Computed values

Calculations on RbKMgSnTe4 in P4222 with DFT (LDA) yield a V/N of 32 A^3/atom.
Calculations on CrFeIr2 in Pmmm (+2% biaxial strain in the (001) plane) with DFT-r2SCAN (remark: doubtful) yield a V/N of 14 A^3/atom.
With DFT-r2SCAN, we obtain for Zr2S3 in #12 (-1.5% uniaxial strain along [100]) a V/N of 20 A^3/atom.
Calculations on C6H8N8Se8 in #12 (at 3 GPa) with HSE06+D3(BJ) yield a V/N of 12 A^3/atom.